BrCs3I2 [Cmmm, no. 65], neutral iodine vacancy, 24-atom cell, chemical potentials of the pure elements by SevenNet-0+D3(BJ) (machine-learned potential) -> formation energy 2.0 eV
hexagonal diamond Si [P63/mmc], neutral Si interstitial, 36-atom cell, from the pure elements by r2SCAN -> formation energy 3.9 eV
Ge5SiN8 [Pm], neutral H interstitial, 28-atom cell, from the pure elements by SevenNet-l3i5 (machine-learned potential) -> formation energy 0.7 eV
In3Al3P2Sb4 [P3m1], neutral Al-on-In antisite (site 1 of 3), 36-atom cell, from the pure elements by r2SCAN -> formation energy -0.1 eV
Pb3ZrTi2O9 (lead zirconium titanium oxide) [P4mm, no. 99], neutral oxygen vacancy (site 2 of 6), 30-atom cell, chemical potentials of the pure elements by LDA (remark: doubtful: it includes the strain energy of another functional's geometry) -> formation energy 5.4 eV
TaNbTiN3 (tantalum niobium titanium nitride) [P3, no. 143], neutral tantalum on the titanium site, 36-atom cell, chemical potentials of the pure elements by RPBE (remark: doubtful: it includes the strain energy of another functional's geometry) -> formation energy 0.5 eV
LaYAl2O6 (lanthanum yttrium aluminum oxide) [R32, no. 155], neutral lanthanum on the yttrium site, 40-atom cell, chemical potentials of the pure elements by PET-OMat-S (machine-learned potential) -> formation energy 0.0 eV
ScIn2AlN4 (scandium indium aluminum nitride) [Cmmm, no. 65], neutral nitrogen vacancy (next to 1 Al, 4 In and 1 Sc), 32-atom cell, chemical potentials of the pure elements by PBEsol -> formation energy 2.3 eV
TaSiC2 [P3m1], neutral C interstitial, 36-atom cell, from the pure elements by PBE -> formation energy 2.1 eV
MnNiF4 (manganese nickel fluoride) [Cmmm, no. 65], neutral fluorine vacancy (next to 1 Mn and 2 Ni), 24-atom cell, chemical potentials of the pure elements by r2SCAN+rVV10 (remark: doubtful: it includes the strain energy of another functional's geometry) -> formation energy 5.4 eV
AlAsInP [Pmm2, no. 25], neutral phosphorus on the arsenic site, 32-atom cell, chemical potentials of the pure elements by MACE-MPA-0 (machine-learned potential) -> formation energy -0.2 eV
InGaAs2 (indium gallium arsenide) [P1, no. 1], neutral indium on the gallium site (site 1 of 3), 24-atom cell, chemical potentials of the pure elements by PBE (remark: doubtful) -> formation energy 0.2 eV
ZrTiN2 [R-3m], neutral Ti vacancy, 28-atom cell, from the pure elements by PBEsol -> formation energy 3.5 eV
GeSi2 [P3m1, no. 156], neutral silicon vacancy (site 3 of 8), in the germanium-rich limit, using a cell of 48 atoms by LAK (remark: doubtful: it includes the strain energy of another functional's geometry) -> formation energy 3.8 eV
SiO2 [Pna21], neutral Cu interstitial, 24-atom cell, Si-rich by SevenNet-0 (machine-learned potential) -> formation energy 3.3 eV
beta-Si3N4 [P63/m], neutral N interstitial, 28-atom cell, N-rich by PBEsol (remark: doubtful: it includes the strain energy of another functional's geometry) -> formation energy 4.7 eV